DFT results

1. zinc-blende AlP (F-43m), +2.4% shear strain between [110] and [001]: DFT-r2SCAN computed lowest direct band-gap energy E_dir 3.787 eV; vs measured: unstrained AlP (F-43m): smallest direct gap 3.6 eV (298 K)